Within r2SCAN+rVV10, HfH₂Te in R3̄m, rhombohedral is found to have a magnetic moment of 0.0 μB/atom.
InGeSe in R3̄m, rhombohedral was studied in vdW-DF-cx, where its magnetic moment equals 0.0 μB/atom.
Pr4GaSe3 in R-3m was studied in DFT (r2SCAN) (remark: 4f moments left out), where its magnetic moment equals 0.0 μB/atom.
Within DFT (r2SCAN), Hf₄NiP in I422, tetragonal is found to have a magnetic moment of 0.0 μB/atom.
G-phase Zr₆Co₁₆Ge₇ was studied in DFT (r2SCAN), where its magnetic moment equals 0.0 μB/atom.
Within hybrid DFT (HSE06), GdScO3 in Pnma (remark: the magnetic order is undecided) is found to have a magnetic moment of 0.0 μB/atom.
PbSn₃Se₄ in Pm, monoclinic was studied in r2SCAN+rVV10, where its magnetic moment equals 0.0 μB/atom.
Ca5V3O13 in P63/m was studied in DFT (r2SCAN), where its magnetic moment equals 0.0 μB/atom.
Within DFT (r2SCAN), Li3Au13 in Amm2 is found to have a magnetic moment of 0.0 μB/atom.
Within DFT (r2SCAN), Ho₃Cu₄Ge₄ in Immm, orthorhombic (remark: 4f moments left out) is found to have a magnetic moment of 0.0 μB/atom.
LaMg₄Pd in Pmma, orthorhombic was studied in DFT (r2SCAN), where its magnetic moment equals 0.0 μB/atom.
CaGa2S4 in Cccm was studied in r2SCAN+rVV10, where its magnetic moment equals 0.0 μB/atom.
Within r2SCAN+rVV10, CdZnTeS in R3m, rhombohedral is found to have a magnetic moment of 0.0 μB/atom.
Within DFT (r2SCAN), ThPd₄ in P4/m, tetragonal is found to have a magnetic moment of 0.0 μB/atom.
NbSb in Cmcm, orthorhombic was studied in DFT (r2SCAN), where its magnetic moment equals 0.0 μB/atom.
Within DFT (r2SCAN), PdAu₂ in C2/m, monoclinic is found to have a magnetic moment of 0.0 μB/atom.